First-principles data

## Ca2InGaN2 (P4mm), at 6 GPa
AM05 results
atomic volume: 15.7 Å^3/atom

## Ta4WMo (P4/mmm)
LDA results
atomic volume: 16.4 Å^3/atom